Computed values

r2SCAN predicts that the (201) surface of LiThCu4 (space group Cmmm) has a specific surface energy of 1.25 J m-2.
r2SCAN predicts that the (10-17) surface of CaThB4C2 (space group R-3m) has a specific surface energy of 1.41 J m-2.
r2SCAN gives the (110) facet of NaSr15Ir8Ta8O48 (space group I-4) a specific surface energy of 1.43 J m-2.
r2SCAN+rVV10 gives the (100) facet of Rb4CrSe4 (space group P42/nmc) a specific surface energy of 0.28 J m-2.
optB86b-vdW predicts that the (11-21) facet of InS2 (space group P-3m1) (remark: perhaps lowered by a distortion) has a specific surface energy of 0.48 J m-2.
r2SCAN predicts that the (001) surface of W6GaSi (space group Pmma) has a specific surface energy of 1.68 J m-2.
r2SCAN gives the (001) facet of V3Ni10Zn (space group C2/m) (no spin) a specific surface energy of 2.11 J m-2.
r2SCAN+rVV10 predicts that the (211) surface of As4S6 (space group Fd-3m) has a specific surface energy of 0.08 J m-2.